| compound | case | method | mean Born dynamical charge of Y [e] | mean Born dynamical charge of Hf [e] | mean Born dynamical charge of O [e] |
|---|---|---|---|---|---|
| 12.5 cat.% Y-doped HfO<sub>2</sub> in the m-phase (P21/c) with 3.12% of its O sites vacant for charge balance and the dopants progressively filling adjoining cation layers perpendicular to the b direction of the ferroelectric cell | σ = 0, Hf<sub>28</sub>Y<sub>4</sub>O<sub>62</sub> supercell | r2SCAN+rVV10 | 3.88 | 5.07 | -2.54 |